Computed values

Q: What does PBE+D3(BJ) give for AuAgCd2 (Fm-3m) (on the lattice of AuAgZn2)?
A: The density of states within about 0.2 eV of the Fermi level is 0.216 states/eV per atom and the mean Fermi velocity is 15.53 10⁵ m/s.

Q: What does r2SCAN meta-GGA give for Cd1 Cr1 S1 Te1 (#156)?
A: The density of states within about 0.2 eV of the Fermi level is 0.390 states/eV per atom, the mean Fermi velocity is 3.765 10⁵ m/s, the spin polarisation near the Fermi level is 36.32 % and the largest spin moment on one atom is 3.618 μB.

Q: What does GGA-PBEsol give for Ba2 Cu1 O2 Te1 (#123)?
A: The density of states within about 0.2 eV of the Fermi level is 0.401 states/eV per atom.

Q: What does DFT-LDA give for Cd1 Pb1 Se2 (#99)?
A: The density of states within about 0.2 eV of the Fermi level is 0.170 states/eV per atom and the mean Fermi velocity is 5.901 10⁵ m/s.

Q: What does r2SCAN meta-GGA give for Fe1 O6 Sr2 Ta1 (#123)?
A: The density of states within about 0.2 eV of the Fermi level is 0.143 states/eV per atom, the spin polarisation near the Fermi level is -67.46 % and the largest spin moment on one atom is 4.005 μB.

Q: What does optB86b-vdW give for Ge1 Ni2 Pt2 Si3 (#6)?
A: The density of states within about 0.2 eV of the Fermi level is 0.241 states/eV per atom.

Task: estimate the DFT-LDA result for a 2D form of Mo1 Nb1 Se2 Te2 (in-plane εxx = εyy = -3%).
Answer: density of states within about 0.2 eV of the Fermi level 0.387 states/eV per atom

Q: What does WC give for a 2D form of Te2 W1 (in-plane εxx = εyy = -0.8%)?
A: The density of states within about 0.2 eV of the Fermi level is 0.176 states/eV per atom.

Q: What does GGA-PBE give for Co3 Ni1 Si4 (#146) (-3% isotropic strain within the (0001) plane)?
A: The density of states within about 0.2 eV of the Fermi level is 0.413 states/eV per atom and the mean in-plane stress, positive in tension is -13.13 GPa.

Q: What does PBE+D3(BJ) give for Mo1 Nb1 Se4 (#187)?
A: The density of states within about 0.2 eV of the Fermi level is 0.464 states/eV per atom.

Task: estimate the GGA-PBE result for a 2D form of Mo1 Te4 W1 (in-plane εxx = εyy = +1.5%).
Answer: density of states within about 0.2 eV of the Fermi level 0.174 states/eV per atom

Task: estimate the DFT-LDA result for C1 Ge1 Si2 (#156) (+1% isotropic strain within the (10-10) plane).
Answer: density of states within about 0.2 eV of the Fermi level 0.247 states/eV per atom, energy relative to the unstrained cell 2.166 meV/atom and mean in-plane stress, positive in tension 2.352 GPa

Q: What does DFT-LDA give for B1 In1 P2 (#156) (uniaxial strain ∥ [0001]: +1%)?
A: The density of states within about 0.2 eV of the Fermi level is 0.122 states/eV per atom.

Q: What does r2SCAN meta-GGA give for Ba1 La1 Ni2 S6 (#225) (fixed CaLaNi2S6 cell)?
A: The density of states within about 0.2 eV of the Fermi level is 0.589 states/eV per atom and the largest spin moment on one atom is 0.000 μB.

Q: What does GGA-PBEsol give for Al2 La1 (#227) (fixed CaAl2 cell)?
A: The density of states within about 0.2 eV of the Fermi level is 0.621 states/eV per atom.

Task: estimate the GGA-PBE result for Ag1 Ir1 (#187) (fixed CoAg cell).
Answer: density of states within about 0.2 eV of the Fermi level 1.228 states/eV per atom and largest spin moment on one atom 0.000 μB

Q: What does DFT-LDA give for TiMo6 (Fmmm) (-0.8% biaxial strain in the (010) plane)?
A: The density of states within about 0.2 eV of the Fermi level is 0.701 states/eV per atom.

Task: estimate the DFT-LDA result for ε-FeSi-type NiSi.
Answer: density of states within about 0.2 eV of the Fermi level 0.331 states/eV per atom

Q: What does GGA-PBEsol give for Cu1 O2 Sr1 (#123) (fixed CaCuO2 cell)?
A: The density of states within about 0.2 eV of the Fermi level is 0.174 states/eV per atom, the mean Fermi velocity is 6.771 10⁵ m/s, the shear modulus (Hill average) is 101.6 GPa, the Young's modulus (Hill average) is 260.1 GPa, the elastic constant C11 is 403.3 GPa and the elastic constant C12 is 173.8 GPa.

Task: estimate the optB86b-vdW result for Au1 Br6 Cs2 P1 (#123) (remark: doubtful: the k-mesh, or the interpolation on it, may be too coarse).
Answer: density of states within about 0.2 eV of the Fermi level 0.143 states/eV per atom

Q: What does DFT-LDA give for Al2 Co1 Ni1 (#123) (pressure: 4 GPa)?
A: The density of states within about 0.2 eV of the Fermi level is 0.533 states/eV per atom and the mean Fermi velocity is 4.024 10⁵ m/s.

Q: What does DFT-LDA give for Ag1 Cu1 Ni1 Sn1 (#216)?
A: The density of states within about 0.2 eV of the Fermi level is 0.393 states/eV per atom and the mean Fermi velocity is 8.399 10⁵ m/s.

Task: estimate the WC result for Nb6CN2 (P-3m1) (-3% biaxial strain in the (0001) plane) (remark: doubtful: the average over energy may be far from the value at the Fermi level itself, and can even change the other way).
Answer: density of states within about 0.2 eV of the Fermi level 0.467 states/eV per atom

Task: estimate the RPBE result for Cr1 Nb1 Se2 (#187) (+1% isotropic strain within the (10-10) plane) (remark: not the ground state).
Answer: density of states within about 0.2 eV of the Fermi level 0.397 states/eV per atom, mean Fermi velocity 3.394 10⁵ m/s, spin polarisation near the Fermi level 37.03 % and largest spin moment on one atom 3.733 μB

Q: What does DFT-LDA give for Cu4 O4 V1 (#82)?
A: The density of states within about 0.2 eV of the Fermi level is 0.480 states/eV per atom.

Task: estimate the GGA-PBEsol result for Pd1 Pt1 V6 (#200) (-0.75% isotropic strain within the (001) plane).
Answer: density of states within about 0.2 eV of the Fermi level 1.383 states/eV per atom, energy relative to the unstrained cell 2.197 meV/atom and mean in-plane stress, positive in tension -3.482 GPa

Q: What does optB88-vdW give for Si1 Sn1 (#119)?
A: The density of states within about 0.2 eV of the Fermi level is 0.447 states/eV per atom and the mean Fermi velocity is 11.86 10⁵ m/s.

Q: What does GGA-PBEsol give for Cr2AlB2 MAB phase (-1% isotropic strain within the (100) plane)?
A: The density of states within about 0.2 eV of the Fermi level is 0.457 states/eV per atom, the energy relative to the unstrained cell is 3.191 meV/atom and the mean in-plane stress, positive in tension is -5.549 GPa.

Q: What does GGA-PBE give for Mo1 P1 (#187)?
A: The density of states within about 0.2 eV of the Fermi level is 0.404 states/eV per atom and the mean Fermi velocity is 6.046 10⁵ m/s.

Task: estimate the DFT-LDA result for Ag1 Te3 (#229) (uniaxially strained by +1.5% along [111], zero transverse strain) (remark: doubtful).
Answer: density of states within about 0.2 eV of the Fermi level 0.386 states/eV per atom and mean Fermi velocity 8.429 10⁵ m/s

Q: What does GGA-PBEsol give for Nb1 O1 (#221) (-2% isotropic strain within the (001) plane)?
A: The density of states within about 0.2 eV of the Fermi level is 0.370 states/eV per atom, the energy relative to the unstrained cell is 20.90 meV/atom and the mean in-plane stress, positive in tension is -14.48 GPa.

Task: estimate the optB88-vdW result for Ge2 Si2 Ti3 Zr1 (#25).
Answer: density of states within about 0.2 eV of the Fermi level 0.462 states/eV per atom